First-principles data

Compound  Space group  Method  Remark  Result
Ce<sub>2</sub>CmN<sub>3</sub>  No. 71  DFT-r2SCAN  -  plasma frequency ω<sub>p</sub> 1.62 eV; v<sub>F</sub>,rms 1.69 ×10⁵ m/s; interconnect figure of merit ρλ 41.2 ×10⁻¹⁶ Ω m²; minimum plasma energy ħω_p 1.08 eV; largest principal value of ω<sub>p</sub> 1.90 eV; electrical resistivity times electron mean free path (ρ·λ) for transport along the best axis 30.9 ×10⁻¹⁶ Ω m²
FeSbO<sub>2</sub>Br  No. 4  r2SCAN+U+rVV10  -  calculated direct gap E<sub>g</sub>^dir 2.60 eV; calculated band gap with SOC 2.50 eV
WIr2Zn2  Cmmm  DFT-r2SCAN  elastically unstable  ρ 15.6 g cm⁻³
Sc2HfPt2  P4/mbm  DFT-r2SCAN  -  Sc 3d electron count per atom (filled states) 1.7; mean energy of the filled scandium 3d states measured from the Fermi level -2.59 eV; Hf 5d electron count per atom (filled states) 3.0; mean energy of the filled hafnium 5d states measured from the Fermi level -2.26 eV; Pt 5d electron count per atom (filled states) 9.0; mean energy of the filled platinum 5d states measured from the Fermi level -4.06 eV
Sn<sub>2</sub>Ag<sub>2</sub>Ba  No. 139  DFT-r2SCAN  metallic, and in good metals electrons carry most of the heat  Pugh ratio (K/G) 3.15; longitudinal speed of sound 3.19 km/s; sound velocity v<sub>T</sub> (shear mode) 1.51 km/s; average speed of sound 1.70 km/s; T<sub>Debye</sub> 168 K; minimum lattice thermal conductivity κ<sub>min</sub> 0.38 W/(m·K)
PuMnSrO<sub>6</sub>  No. 163  r2SCAN+U  -  calculated band gap E<sub>g</sub> 1.35 eV
TmSeO<sub>3</sub>F  No. 14  DFT-r2SCAN  -  average QTAIM charge of Tm 2.32 e; average QTAIM charge of Se 2.12 e; average QTAIM charge of O -1.21 e; average QTAIM charge of F -0.80 e
Zn<sub>2</sub>Pt<sub>3</sub>Zr  No. 164  DFT-r2SCAN  -  average QTAIM charge of Zr 1.89 e; average QTAIM charge of Pt -1.01 e; average QTAIM charge of Zn 0.57 e